Simulation summary

V_N-Be_B in c-BN (charge -1, spin 1/2, about Cs symmetry, nucleus: N with 4 B at 1.54 to 1.56 Å, 1.54 Å from the atom with the most spin, mean of 2 alike) was studied in HSE, where its ¹⁴N HFC principal value Aii (lowest in magnitude) equals 3.05 MHz, its principal component of A(¹⁴N) with the second-largest magnitude equals 3.18 MHz, its ¹⁴N hyperfine A-tensor eigenvalue with the largest absolute value equals 7.11 MHz and its core-polarization correction to the ¹⁴N Fermi-contact hyperfine coupling equals -0.43 MHz.
Within r2SCAN+rVV10, rock-salt CaO with 8 Be for Ca in 16 formula units (one quasi-random cell, stress-free, space group P1) (remark: not checked against measurements; the rock-salt cell is probably only metastable; the rock-salt cell is partly reconstructed) is found to have an effective number of neighbours coordinating calcium of 5.3, a maximum displacement of calcium atoms from their ideal sites of 1.10 Å and a maximum displacement of oxygen atoms from their ideal sites of 1.25 Å.
Within rev-vdW-DF2, Ti(CH2)(CH3)Cp2 adsorbed on Si/Ti-terminated C54-TiSi2(131) (axes a < b < c) (remark: an adsorbate's ring lies on the surface, and has nearly left its metal) is found to have a shortest interfacial Ti–Si bond, adsorbate Ti to surface Si of 2.50 Å and a shortest bond from adsorbate Ti to surface Ti of 2.87 Å.
Vanadium incorporated on the Al sublattice in AlN (charge +1, spin 1/2, about Cs symmetry, nucleus: V with 4 N at 1.87 to 1.91 Å, part of the defect and with the most spin) was studied in PBEsol on HSE06 geometries (remark: not a gapped ground state in this method; sensitive to the k-mesh), where its net spin within the atom's Voronoi cell equals 0.918 electrons.
the gas-phase dissociative ionization e⁻ + AsH(OiPr)2 → AsH(OiPr) + OiPr⁺ (rearranged) + 2 e⁻ was studied in PBE0-D3(BJ)//ωB97X-D3(BJ) (remark: not checked against measurements), where its 0 K thermochemical threshold energy equals 8.65 eV.
Within HSE, interstitial O in amorphous In-Zn oxide (In:Zn = 1:3) (at a site where it rests at charge 0 as a peroxide ion, with O bonded to Zn at 1.98 Å, Zn at 2.04 Å, Zn at 2.42 Å, and O bonded to Zn at 1.98 Å, Zn at 2.04 Å) (remark: a learned potential made the glass; not checked against measurements, and a related check on crystals missed; one site in one model; includes a lasting rearrangement of the glass) is found to have an E(0/2-) - E_VBM of 1.54 eV.
In_Ga-Cd_Ga in GaN (charge +1, spin 1, about C1 symmetry, nucleus: Ga with 4 N at 1.93 to 1.94 Å, 3.89 Å from the atom with the most spin) was studied in PBEsol on HSE06 geometries, where its net spin within the atom's Voronoi cell equals 0.000 electrons.
Within r2SCAN+rVV10 on rev-vdW-DF2 geometries, an ordered monolayer of the alcohol C10H5F17O (R-OH → RO* + ½ H2, R = 1H,1H,2H,2H-perfluorodecyl) on bare Au(111) surface (remark: not checked against measurements; without the herringbone reconstruction; a small difference, which magnifies errors) is found to have a reaction energy per additional molecule as coverage goes from 2.29 to 2.75 nm⁻² (negative if favourable) of -0.1 eV and a reaction energy per additional molecule as coverage goes from 2.75 to 3.43 nm⁻² (negative if favourable) of 0.0 eV.
A Ge atom (bonded to 4 Ge at 2.45 to 2.78 Å; 4.4 Å from the defect's centre; 5.2 Å into the Ge from the interface) at interstitial H (charge -1; 7.8 Å into the Ge from the interface) in a stack of GeO2/Ge(001) was studied in r2SCAN ΔSCF on HSE06 geometries (remark: atoms' shifts narrowly missed their lab check; one small model of the interface), where its Ge 2p CLS vs. the average BE inside defect-free Ge equals -0.77 eV.
The reaction O-H* + O-B(OH)2* → (O)2B(OH)* + H2O (condensation; following O-H* + BCl3 → O-BCl2* + HCl and then O-BCl2* + H2O → O-BCl(OH)* + HCl and then O-BCl(OH)* + H2O → O-B(OH)2* + HCl; the grafted B is bonded to one O of the surface) on hydroxylated α-Al2O3(0001), with 15.3 bridging OH per nm² (cell area 1.37 nm²) was studied in r2SCAN+rVV10 (remark: charges from the smooth valence density), where its net charge on the reacting B atom from Bader analysis of the transition state equals 2.39 e.
Within DD-PBE0 on HSE06 geometries, Li_i-Al_Hf in monoclinic HfO2 (P21/c) (charge +1, spin 1/2, about C1 symmetry, nucleus: Al with 5 O at 1.82 to 1.95 Å and 1 Li at 2.41 Å, part of the defect, 1.9 Å from the atom with the most spin) (remark: the isotropic part lacks core polarization) is found to have an isotropic ²⁷Al HFCC of -11.7 MHz and a ²⁷Al anisotropic hyperfine constant b (A∥ = a + 2b) of 0.76 MHz.
Within RPBE on rescaled r2SCAN geometries, sulfur trapped by the nickel vacancy in Ni3Si (Pm-3m) (11 Ni and 1 Si around S, one Si hop giving V_Si + Si_Ni, vacancy E_f included, relative to S in S2(g) and removed Ni in its elemental phase) (remark: not checked against measurements) is found to have a solution energy without ZPE correction of 1.78 eV and a solution energy including r2SCAN zero-point energy of 1.80 eV.
Within HSE, the C_O defect in hexagonal La2O3 (P-3m1) (total magnetization (μB): 1 for q = +3, 2 for q = +2, metastable minimum for q = +3) (remark: one charge is never the lowest (negative U); such energies were too low in their lab check) is found to have a classical (Franck-Condon) emission energy for radiative electron capture at charge +3 of 2.07 eV and a vertical photoionisation energy for electron release from charge state +2 of 4.43 eV.
Within r²SCAN, an O atom (bonded to 3 In and 1 Zn; 2.72 Å from the defect) at an O vacancy (charge +2; the missing O was bonded to 2 In and 1 Zn; nearest metals Zn at 1.7 Å, In at 2.5 Å, In at 2.6 Å, In at 3.4 Å and In at 3.5 Å) in amorphous InGaZnO_x (In/Ga/Zn molar ratio 10/1/1) (remark: such values missed their lab check; a learned potential made the glass) is found to have a ¹⁷O QCC (C_Q) of -3.66 MHz and an asymmetry parameter η of the electric field gradient tensor of 0.36.
the second intermediate (IM2) in Si-N bond cleavage by H3PO4(aq) in silicon nitride modeled as the cluster Si(NH2)2(OH)-NHSiH3 (4 further explicit waters, etchant at 1 mol/L, associative path; at this point: adduct) was studied in B3LYP-D4/C-PCM, where its Si(central)–N(leaving) bond length equals 1.721 Å.
the aqueous oxidation of the Si-Si bond of SiH(OH)2-SiH3 (a cluster model of silicon) by peracetic acid with HF (3 further explicit waters, etchant at 1 mol/L, its parts already together, multistep oxidation) was studied in LC-ωPBE-D3(BJ)/SMD//B3LYP-D4 (remark: this method missed its lab check), where its ΔG of the reactant complex vs. separated reactants (25 °C) equals 13.7 kJ/mol, its ΔG(INT1, adduct) at 25 °C relative to separated reactants equals 65.1 kJ/mol, its free energy of intermediate 2 (an adduct) with respect to the isolated reactants at 25 °C equals 36.4 kJ/mol, its Gibbs energy of the third transition state relative to the separated reactants (2 Si-O bonds form, Si-Si breaks and O-O breaks, 25 °C) equals 85.5 kJ/mol and its ΔG of the product complex vs. separated reactants (25 °C) equals -526.4 kJ/mol.